Q: What does DFT-r2SCAN give for an ordered alloy with Sb on 1 of 8 As sites in GaAs [F-43m] (neutral Ga8As7Sb cell of symmetry F-43m, in shear on (111) along [11-2], other stresses relaxed)?
A: The strain energy (at 42% shear strain) is 276.2 meV/atom and the strain energy (at 45.5% shear strain) is 302.9 meV/atom.

Task: estimate the LAK on r²SCAN geometries result for an O atom (of a hydroxyl; neighbours In at 2.18 Å (which has 6 O), In at 2.24 Å (6 O), In at 2.61 Å (5 O); H at 0.975 Å; 0.97 Å from the defect) at interstitial H (charge -1; as a hydroxyl; nearest metals In at 2.4 Å, In at 2.5 Å, Ga at 2.8 Å, In at 2.9 Å and In at 3.0 Å) in amorphous indium-gallium oxide (1:1 In:Ga) (remark: such values missed their lab check; a learned potential made the glass; it may ionize in a larger cell; metals trap two of the electrons, and in HSE06 such forms are almost never as stable as charge +1; includes a lasting rearrangement of the glass; the sign means little, as η is near 1).
Answer: quadrupole coupling C_Q of ¹⁷O -6.00 MHz and field-gradient asymmetry η 0.76